HSE06 + one-dimensional multiphonon theory run on β-SiC, Ni replacing Si, M_tot = 1 μ_B at q = +1, M_tot = 2 μ_B at q = 0 (remark: from an extrapolated curve; such values missed their lab check badly, and real capture can be far faster) finished: direct NMP hole capture cross section, 300 K, charge state 0 = 4.4e-16 cm², direct NMP hole capture cross section, 150 K, charge state 0 = 5e-16 cm², direct NMP hole capture cross section, 450 K, charge state 0 = 4.7e-16 cm², hole capture coefficient C_p at 300 K by direct multiphonon capture, initial charge state 0 = 3.9e-09 cm³/s, E_a of the hole-capture cross-section σ_p(T) around 300 K (initial charge state q = 0) = 0.00 eV
HSE06 + one-dimensional multiphonon theory run on InGaZnO4 in P2/m, Li on Zn's site next to a vacancy of In, with its cations ordered, on the In site with 6 O neighbours at a mean 2.19 Å, net spin 2 μB at charge -2 and 1 μB at charge -3 (remark: one charge is never the lowest (negative U); the pair isn't bound at some charges; from an extrapolated curve; such values missed their lab check badly, and real capture can be far faster) finished: direct NMP electron capture cross section, 300 K, charge state -2 = 2.4e-19 cm², direct NMP electron capture cross section, 150 K, charge state -2 = 2.7e-20 cm², direct NMP electron capture cross section, 450 K, charge state -2 = 6.2e-19 cm², direct multiphonon electron capture coefficient at 300 K for the defect in charge state -2 = 5.5e-12 cm³/s, apparent activation energy for thermally activated electron capture, from σ_n(T) near 300 K, capture at charge -2 = 0.07 eV